Simulation summary

The substitutional Mn-Mn pair on Ru sites in elemental ruthenium (#194) (96-site supercell, 4.25 Å apart, on lattice sites 4.27 Å apart, sharing 3 host neighbours, parallel moments) was studied in r2SCAN (remark: this method missed its lab check on indium's pairs in Cu and Ag; the functionals find different magnetic states; this functional magnetizes the host in some of these cells, perhaps spuriously), where its binding energy (positive for attraction) equals -0.015 eV.

a free-standing 1H-WSe2 monolayer with one top-face Se monovacancy and a single Cl atom on the sheet was studied in RPBE-D3(0) on r²SCAN+rVV10 geometries (remark: barely checked against measurements), where its BE at the most stable site (vs. gas-phase atom, positive if bound) equals 2.56 eV, its relative energy at the most stable site, ½ Cl2 reference equals -1.26 eV and its ΔE vs a pristine-sheet adatom (deepest site) equals -1.50 eV.

Within RPBE-D3(0) on r²SCAN+rVV10 geometries, one N atom on free-standing h-BN monolayer with a V_2 divacancy (remark: barely checked against measurements) is found to have a BE at the most stable site (vs. gas-phase atom, positive if bound) of 5.95 eV, a relative energy at the most stable site, ½ N2 reference of -0.92 eV and a ΔE vs a pristine-sheet adatom (deepest site) of -5.54 eV.

The complex of substitutional Mn_Co with off-centre F_Co in cobalt metal (#225) (108-site supercell, 3.76 Å apart, on lattice sites 4.30 Å apart, sharing 2 host neighbours, F beside 4 Co) was studied in r2SCAN (remark: this method missed its lab check on indium's pairs in Cu and Ag; r2SCAN overstates cobalt's moment; may include binding to the vacancy beside F), where its binding energy (positive for attraction) equals 0.060 eV.

The pair of substitutional Al on the Si site and off-centre substitutional C on the Ni site in nickel monosilicide (#62) (MnP type structure, 96-site supercell, 2.17 Å apart, on lattice sites 2.36 Å apart, sharing 2 host neighbours, C beside 3 Si and 1 Ni) was studied in r2SCAN (remark: not checked against measurements; may include binding to the vacancy beside C; the interaction reaches far, so further shells and periodic images may matter), where its binding energy (positive for attraction) equals 0.290 eV.

The Rh-H pair (Rh on Cu's site and interstitial H) in Cu (Fm-3m) (108-site supercell) was studied in RPBE on rescaled r²SCAN geometries (remark: not checked against measurements), where its E_bind for the most energetically favourable geometry found (positive if bound) equals 0.251 eV.

The substitutional Ru-Cl pair (both on Mo sites) in molybdenum (#229) (108-site supercell, 4.76 Å apart, on lattice sites 4.46 Å apart, sharing no host neighbours) was studied in PBEsol on rescaled r²SCAN geometries (remark: the same calculation in r2SCAN missed its lab check on indium's pairs in Cu and Ag), where its binding energy (positive for attraction) equals 0.041 eV.

Within PBEsol on rescaled r²SCAN geometries, the Mn-O pair (Mn on Al's site and O off-centre on a vacant Ni site) in NiAl (Pm-3m) (CsCl type structure, 108-site supercell) (remark: not checked against measurements; may include binding to the vacancy beside O) is found to have an E_bind for the most energetically favourable geometry found (positive if bound) of 0.085 eV.